[DFT (r2SCAN)] amorphous Ga-Zn mixed oxide with a molar Ga-to-Zn ratio of 1:5, O atom (bonded to 1 Ga and 3 Zn; 3.08 Å from the defect) at an O vacancy (charge 0; the missing O was bonded to 4 Zn; nearest metals Zn at 1.5 Å, Zn at 1.7 Å, Zn at 2.4 Å, Zn at 2.9 Å and Zn at 3.0 Å) (remark: such values missed their lab check; a learned potential made the glass; includes a lasting rearrangement of the glass): ¹⁷O quadrupole coupling constant (C_Q) = -3.08 MHz, EFG asymmetry parameter η = 0.77
[HSE06 on r²SCAN geometries] amorphous In-Ga-Zn oxide (In:Ga:Zn = 2:1:3), O atom (bonded to 1 In and 3 Zn; 3.62 Å from the defect) at an O vacancy holding two H (charge 0; as two H on metals; the missing O was bonded to 3 In and 1 Zn; nearest metals In at 2.0 Å, Zn at 2.3 Å, In at 2.5 Å, In at 2.5 Å and Zn at 2.6 Å) (remark: such values missed their lab check; a learned potential made the glass): ¹⁷O quadrupole coupling constant (C_Q) = 2.97 MHz
[DFT (r2SCAN)] amorphous In-Ga-Zn-O (In:Ga:Zn = 1:3:2), O atom (bonded to 1 In and 2 Ga; 2.54 Å from the defect) at an O vacancy (charge +2; the missing O was bonded to 1 In, 2 Ga and 1 Zn; nearest metals In at 2.1 Å, Zn at 2.3 Å, Ga at 2.4 Å, Ga at 2.4 Å and In at 2.8 Å) (remark: such values missed their lab check; a learned potential made the glass): ¹⁷O quadrupole coupling constant (C_Q) = 4.10 MHz, EFG asymmetry parameter η = 0.11
[DFT (r2SCAN)] amorphous In-Ga oxide (In:Ga = 2:1), O atom (bonded to 3 In and 1 Ga; 2.99 Å from the defect) at an O vacancy (charge 0; the missing O was bonded to 4 In; nearest metals In at 1.7 Å, In at 1.9 Å, In at 2.3 Å, In at 2.4 Å and Ga at 3.5 Å) (remark: such values missed their lab check; a learned potential made the glass; it may ionize in a larger cell): ¹⁷O quadrupole coupling constant (C_Q) = 3.63 MHz, EFG asymmetry parameter η = 0.60
[LAK on r²SCAN geometries] amorphous Ga-Zn mixed oxide with a molar Ga-to-Zn ratio of 5:1, O atom (bonded to 1 Ga and 2 Zn; to 2 Ga and 2 Zn without the defect; 3.21 Å from the defect) at interstitial H (charge +1; as a hydroxyl; nearest metals Ga at 2.3 Å, Ga at 2.5 Å, Zn at 2.6 Å, Ga at 2.6 Å and Zn at 3.1 Å) (remark: such values missed their lab check; a learned potential made the glass): ¹⁷O quadrupole coupling constant (C_Q) = 4.63 MHz
[DFT (r2SCAN)] amorphous In-Ga-Zn-O (In:Ga:Zn = 4:1:1), O atom (bonded to 1 In, 1 Ga and 1 Zn at 1.84 to 2.03 Å), pristine structure from quench run 6 (remark: such values missed their lab check; a learned potential made the glass): ¹⁷O quadrupole coupling constant (C_Q) = 4.26 MHz, EFG asymmetry parameter η = 0.62
[DFT (r2SCAN)] amorphous Ga-Zn oxide (Ga:Zn = 1:2), O atom (bonded to 1 Ga and 2 Zn; 3.15 Å from the defect) at an O vacancy with one H 3.9 Å away (charge -1; as H on metal; the missing O was bonded to 1 Ga and 3 Zn; the metals nearest to the vacant site are Zn at 1.5 Å, Zn at 1.6 Å, Zn at 1.8 Å, Zn at 2.0 Å and Zn at 3.3 Å) (remark: such values missed their lab check; a learned potential made the glass; metals trap two of the electrons, and in HSE06 such forms are almost never as stable as charge +1; the sign means little, as η is near 1): ¹⁷O quadrupole coupling constant (C_Q) = -4.24 MHz, EFG asymmetry parameter η = 0.97
[DFT (r2SCAN)] amorphous In-Ga-Zn-O (In:Ga:Zn = 1:3:6), O atom (bonded to 1 Ga and 3 Zn at 1.83 to 2.22 Å), pristine structure from quench run 8 (remark: such values missed their lab check; a learned potential made the glass): ¹⁷O quadrupole coupling constant (C_Q) = 3.32 MHz, EFG asymmetry parameter η = 0.42
[HSE06 on r²SCAN geometries] amorphous In-Ga-Zn-O (In:Ga:Zn = 3:2:1), O atom (bonded to 3 In; 3.19 Å from the defect) at an O vacancy (charge +2; the missing O was bonded to 1 In and 2 Ga; nearest metals Ga at 1.9 Å, Ga at 2.1 Å, In at 2.1 Å, In at 3.3 Å and Ga at 3.5 Å) (remark: such values missed their lab check; a learned potential made the glass; includes a lasting rearrangement of the glass): ¹⁷O quadrupole coupling constant (C_Q) = 5.10 MHz
[HSE06 on r²SCAN geometries] amorphous In-Ga mixed oxide with a molar In-to-Ga ratio of 1:2, O atom (bonded to 1 In and 2 Ga; 3.79 Å from the defect) at interstitial H (charge +1; as a hydroxyl; nearest metals Ga at 2.3 Å, Ga at 2.5 Å, Ga at 2.6 Å, In at 2.8 Å and In at 2.9 Å) (remark: such values missed their lab check; a learned potential made the glass): ¹⁷O quadrupole coupling constant (C_Q) = 5.05 MHz
[DFT (r2SCAN)] amorphous In-Ga-Zn oxide (In:Ga:Zn = 1:2:1), O atom (bonded to 2 In and 1 Ga; 2.40 Å from the defect) at an O vacancy with one H 3.9 Å away (charge -1; as H on metal; the missing O was bonded to 1 In, 2 Ga and 1 Zn; the metals nearest to the vacant site are Ga at 1.8 Å, In at 2.0 Å, In at 2.2 Å, Zn at 2.5 Å and In at 3.2 Å) (remark: such values missed their lab check; a learned potential made the glass; the structure isn't a minimum in HSE06; metals trap two of the electrons, and in HSE06 such forms are almost never as stable as charge +1): ¹⁷O quadrupole coupling constant (C_Q) = 3.70 MHz, EFG asymmetry parameter η = 0.28
[LAK on r²SCAN geometries] amorphous In-Zn oxide (In:Zn = 1:5), O atom (bonded to 1 In and 3 Zn; 3.14 Å from the defect) at an O vacancy (charge 0; the missing O was bonded to 1 In and 3 Zn; nearest metals Zn at 1.7 Å, In at 1.8 Å, Zn at 2.1 Å, Zn at 2.2 Å and Zn at 3.2 Å) (remark: such values missed their lab check; a learned potential made the glass; includes a lasting rearrangement of the glass): ¹⁷O quadrupole coupling constant (C_Q) = 3.28 MHz
[DFT (r2SCAN)] amorphous Ga-Zn mixed oxide with a molar Ga-to-Zn ratio of 1:1, O atom (bonded to 3 Ga and 1 Zn; to 2 Ga and 2 Zn without the defect; 3.92 Å from the defect) at an O vacancy holding two H (charge +2; as one H on metal and a hydroxyl; the missing O was bonded to 2 Ga and 1 Zn; nearest metals Ga at 1.5 Å, Zn at 2.4 Å, Ga at 2.5 Å, Zn at 3.1 Å and Zn at 3.3 Å) (remark: such values missed their lab check; a learned potential made the glass): ¹⁷O quadrupole coupling constant (C_Q) = 2.71 MHz, EFG asymmetry parameter η = 0.42
[LAK on r²SCAN geometries] amorphous-phase InGaZnO4, O atom (bonded to 2 In and 2 Zn; 3.74 Å from the defect) at an O vacancy with one H 2.2 Å away (charge -1; as H on metal; the missing O was bonded to 1 Ga and 2 Zn; the metals nearest to the vacant site are Zn at 1.6 Å, Ga at 1.7 Å, Zn at 1.7 Å, Zn at 2.7 Å and Zn at 3.3 Å) (remark: such values missed their lab check; a learned potential made the glass; it may ionize in a larger cell; metals trap two of the electrons, and in HSE06 such forms are almost never as stable as charge +1): ¹⁷O quadrupole coupling constant (C_Q) = -3.05 MHz
[LAK on r²SCAN geometries] amorphous In-Ga-Zn oxide (In:Ga:Zn = 3:1:2), O atom (neighbours Ga at 1.83 Å (which has 4 O), In at 2.11 Å (5 O), Zn at 2.18 Å (4 O), In at 2.33 Å (6 O); 1.65 Å from the defect) at an O vacancy (charge +2; the missing O was bonded to 1 In, 2 Ga and 1 Zn; nearest metals Zn at 2.2 Å, Ga at 2.3 Å, Ga at 2.4 Å, In at 2.5 Å and Zn at 3.4 Å) (remark: such values missed their lab check; a learned potential made the glass): ¹⁷O quadrupole coupling constant (C_Q) = 3.24 MHz, EFG asymmetry parameter η = 0.55
[HSE06 on r²SCAN geometries] amorphous In-Ga mixed oxide with a molar In-to-Ga ratio of 3:1, O atom (bonded to 2 In and 1 Ga at 1.85 to 2.16 Å), pristine structure from quench run 6 (remark: such values missed their lab check; a learned potential made the glass): ¹⁷O quadrupole coupling constant (C_Q) = 5.32 MHz